beta-silicon carbide, silicon-site tungsten, 3C polytype, charge 0, spin 1, about Td symmetry, nucleus: W with 4 C at 2.03 Å, part of the defect and with the most spin | DD-PBE0 on HSE06 geometries (remark: transition-metal guests' couplings missed their lab check; much of the isotropic part may be the PAW potential's error; the PAW potential made test molecules' isotropic parts too large; the orbital term is left out, and may be large; the isotropic part lacks core polarization) | tungsten-183 isotropic HFCC: -98.0 MHz
monoclinic HfO2 (P21/c), Mg on Hf's site next to W on Hf's site, charge +1, spin 1/2, about C1 symmetry, nucleus: W with 7 O at 1.80 to 2.24 Å, part of the defect, 3.7 Å from the atom with the most spin | PBEsol on HSE06 geometries (remark: transition-metal guests' couplings missed their lab check; this charge is never the stable one; the PAW potential made test molecules' isotropic parts too large; the isotropic part lacks core polarization) | tungsten-183 isotropic HFCC: -0.60 MHz
ordered Hf$_{0.5}$Zr$_{0.5}$O$_{2}$ (Pc), hafnium-site tungsten next to hydrogen in an interstitial position, polar orthorhombic phase, Hf and Zr in alternate (001) planes, charge -2, spin 1/2, about C1 symmetry, nucleus: W with 1 H at 1.71 Å, 6 O at 2.06 to 2.29 Å and 1 Zr at 2.91 Å, part of the defect and with the most spin | DD-PBE0 on HSE06 geometries (remark: transition-metal guests' couplings missed their lab check; much of the isotropic part may be the PAW potential's error; the PAW potential made test molecules' isotropic parts too large; the orbital term is left out, and may be large; the isotropic part lacks core polarization) | tungsten-183 isotropic HFCC: -152 MHz
diamond cubic Si (Fd-3m), W on Si's site, charge -1, spin 1/2, about D2d symmetry, nucleus: W with 4 Si at 2.41 Å, part of the defect and with the most spin | PBEsol on HSE06 geometries (remark: transition-metal guests' couplings missed their lab check; much of the isotropic part may be the PAW potential's error; the PAW potential made test molecules' isotropic parts too large; the orbital term is left out, and may be large; the isotropic part lacks core polarization) | tungsten-183 isotropic HFCC: -17.7 MHz